Simulation summary

| compound | symmetry | case | functional | remark | result |
|---|---|---|---|---|---|
| molybdenum monophosphide | P-6m2 | freestanding 1.12 nm thick membrane with (10-10) surface orientation, made, 8-atomic-layer slab, asymmetrically terminated, topmost layer P | r2SCAN | - | g(E_F), electronic density of states per atom at the Fermi level 0.658 states/(eV atom) |
| IrGe4 | P3121 | cell and coordinates from the r²SCAN meta-GGA | HSE06 + Boltzmann transport with a constant mean free path | the same calculation in r2SCAN missed its lab check; so anisotropic that a polycrystal's value can lie far from the mean | initial slope dρ_H/dB of the ordinary Hall resistivity for B ∥ a at 295 K (negative if electron-like) 6.89 ×10⁻¹⁰ m³/C; normal Hall coefficient at 295 K in a weak magnetic field parallel to c (negative for n-type conduction) 46.1 ×10⁻¹⁰ m³/C; direction-averaged ordinary low-field Hall coefficient R_H at 295 K (negative for electrons) 19.9 ×10⁻¹⁰ m³/C |
| bare Pt(111) | - | one impact of a neutral 4 eV Xe atom, incident at 45° from the normal, on a line that passes 1.37 Å from Pt at the top and 0.74 Å from Pt at the top, slab at 0 K, depths below the host's highest atom, negative above it | r2SCAN molecular dynamics | one trajectory, not a mean | E_k(slab) after 430.3 fs 0.58 eV |
| quartz (silicon(IV) oxide) | P3221 | interstitial F paired with a B dopant on a Si site, charge -1, spin 1/2, about C1 symmetry, nucleus: Si with 1 F at 1.64 Å and 4 O at 1.64 to 1.85 Å, 1.66 Å from the atom with the most spin | PBEsol on HSE06 geometries | the isotropic part lacks core polarization | ²⁹Si isotropic hyperfine coupling constant 38.1 MHz; anisotropic ²⁹Si hyperfine constant b (A∥ = a + 2b) -1.72 MHz |
| gas-phase reaction ZnHF → Zn + HF | - | - | CCSD(T)//PBE0-D3(BJ) | not checked against measurements | enthalpy of activation at 298 K (one step) 274.3 kJ mol⁻¹ |
| gaseous WPhCl5 | - | name: pentachloro(phenyl)tungsten | binary-encounter-Bethe (BEB) theory on Hartree-Fock orbitals with an ωB97M-V threshold | not checked against measurements; Hartree-Fock's electronic state may differ from DFT's | total electron-impact ionization cross section at the peak 30.8 Å²; incident electron energy at maximum ionization cross section 74 eV |
| low-density amorphous InGaZnO4 (5.53 g/cm³) | - | In atom (bonded to 5 O; 2.52 Å from the defect) at interstitial H (charge -1; as a hydroxyl; nearest metals In at 2.5 Å, In at 2.7 Å, Ga at 2.9 Å, In at 3.0 Å and Ga at 3.0 Å) | r2SCAN | not checked against measurements; a learned potential made the glass; it may ionize in a larger cell; metals trap two of the electrons, and in HSE06 such forms are almost never as stable as charge +1; without the cell's charged background, about 0.2 eV higher per unit of positive charge; with the core hole its sign may differ | initial-state contribution to the In 1s binding energy shift from the average over In atoms in the defect-free film -0.07 eV; initial-state In 1s core-level shift (CLS) from the same atom's binding energy in the pristine structure 0.20 eV |
| (100) surface of β-ZrF4 with one ZrF4 unit added | - | reaction Zr(CH3)2* + F* + CH4(g) → Zr(CH3)3* + HF(g) at the added Zr atom (originally bonded to 6 F), surface area of 1.54 nm² per cell | rev-vdW-DF2//r2SCAN+rVV10 | not checked against measurements | ΔE of ligand uptake 2.47 eV |